monoclinic ordered Ta0.125Nb0.875As0.25P0.75 (space group Cm), neutral V_As center (next to 6 Nb), calculated in a cell of 32 atoms by hybrid DFT (HSE06) => density of electronic states g(E) within roughly 0.4 eV on either side of the Fermi level 0.255 states/eV per atom
thortveitite (scandium disilicate) (space group C2/m), Zn_Si center, 1 in every 8 substituted by r²SCAN+rVV10 => substitution energy E_sub 9.3 eV